PrNi9In2 (P4/mbm): calculated and measured properties

Lattice constant a
- calculated, DFT-PBE: 8.279 Å
- experiment: 8.275 Å (YNi9In2 type)

Lattice constant c
- calculated, DFT-PBE: 4.874 Å
- experiment: 4.871 Å (YNi9In2 type)